According to PBEsol+U, BaCaZr2O6 (space group Fm-3m) (remark: without LO-TO splitting) has a top zone-centre optical mode of 838 1/cm. At the PBE+D3(BJ) level, B4 MgO ([1-100] axis strained uniaxially by -1.6%) shows a computed direct band gap of 3.225 eV. Experimentally, unstrained MgO (Fm-3m) has a band gap of 7.8 eV (direct).